PBEsol ΔSCF on r²SCAN+rVV10 geometries run on clean m-HfO2(-111), surface Hf atom (bonded to 7 O, and to S of the adsorbate; 1.5 Å below the adsorbate-free surface's top heavy atom) beside reacted MeSH (split into CH3S (on Hf) and H (on O)), coverage 0.76 per nm² (remark: its lab check passed, but had no case like this; its calibration, in a metal, may not carry over; other products may be lower; less sure for a transition metal in a compound) finished: Hf 4f7/2 BE (vs. E_vac of the adsorbate-free surface, one-point calibration to experiment) = 21.30 eV